{"formula": "N2NbTa", "sg": "Pmm2, No. 25", "xc": "DFT (PBEsol)", "ΔEf [eV atom⁻¹]": -1.4}
{"formula": "CLuRe2Si", "sg": "Cmcm, No. 63", "xc": "DFT (PBE)", "ΔEf [eV atom⁻¹]": -0.4}
{"formula": "Ba2VTeO6", "sg": "R-3m", "xc": "PBE+U", "ΔEf [eV atom⁻¹]": -2.5}
{"formula": "CuIr2", "sg": "I4/mcm, No. 140", "xc": "DFT (PBEsol)", "ΔEf [eV atom⁻¹]": 0.4}